First-principles data

tetragonal ScTi2Ga4 [I4/mmm], (101) slab, d_slab = 4.2 Å / DFT (LDA) / DOS within ~0.2 eV of EF 1.698 states/eV per atom
L10 PdCd, (110) slab, d_slab = 10.6 Å / DFT (LDA) / DOS within ~0.2 eV of EF 0.348 states/eV per atom
Ca2MgAg3 [P-3m1], (10-10) surface, 4.3 Å film / DFT-PBEsol / DOS within ~0.2 eV of EF 0.466 states/eV per atom
cubic CaScZnGa [F-43m], (110) slab, d_slab = 7.3 Å / DFT (r2SCAN) / DOS within ~0.2 eV of EF 0.573 states/eV per atom
NbNi8, (100)-oriented film, roughly 11 Å in thickness, corresponding to a {110} face of the cubic parent / hybrid DFT (HSE06) / DOS within ~0.2 eV of EF 0.237 states/eV per atom / spin polarization ratio near the Fermi energy 19.36 % / largest on-site spin moment 0.939 Bohr magnetons
tetragonal BaFeSi3 [I4mm], (100) slab, d_slab = 8.5 Å / DFT (r2SCAN) / DOS within ~0.2 eV of EF 0.523 states/eV per atom / spin polarization ratio near the Fermi energy -28.87 % / largest on-site spin moment 2.606 Bohr magnetons
ZrS [P4/nmm], (100) surface, 8.9 Å film / DFT-PBEsol / DOS within ~0.2 eV of EF 0.655 states/eV per atom
tetragonal LaSc5Zn4 [P4/mmm] / DFT (r2SCAN) / DOS within ~0.2 eV of EF 0.889 states/eV per atom
hexagonal MoCo5 [P-62m], (10-10) slab, d_slab = 15.1 Å / DFT (r2SCAN) (remark: doubtful) / DOS within ~0.2 eV of EF 1.022 states/eV per atom / spin polarization ratio near the Fermi energy -34.30 % / largest on-site spin moment 1.898 Bohr magnetons
ErTiGe, (001)-oriented film, roughly 8 Å in thickness, outermost Er sites occupied by Gd / DFT-PBEsol / DOS within ~0.2 eV of EF 0.786 states/eV per atom / spin polarization ratio near the Fermi energy 25.13 % / largest on-site spin moment 6.957 Bohr magnetons
Hf2MoPd [P4/mmm], (110) surface, 7.0 Å film / HISS / DOS within ~0.2 eV of EF 0.544 states/eV per atom
ZrAgAl, (001)-oriented film, around 11 Å in thickness, indices relative to the ordered structure's axes, outermost Ag exchanged for Au / HISS+SOC / DOS within ~0.2 eV of EF 0.366 states/eV per atom
triclinic ScAu8Ga2 [P-1], (001) slab, d_slab = 14.8 Å / DFT-PBEsol / DOS within ~0.2 eV of EF 0.339 states/eV per atom
rhombohedral BaMg2Au [R3m] / HISS / DOS within ~0.2 eV of EF 0.518 states/eV per atom / average band velocity magnitude at EF 6.139 10⁵ m/s
tetragonal RhNi3Al4 [P4/mmm], (110) slab, d_slab = 10.2 Å / DFT (r2SCAN) / DOS within ~0.2 eV of EF 0.491 states/eV per atom
hexagonal Y3Au2Ag3 [P-62m], (10-10) slab, d_slab = 12.8 Å / DFT (r2SCAN) / DOS within ~0.2 eV of EF 0.752 states/eV per atom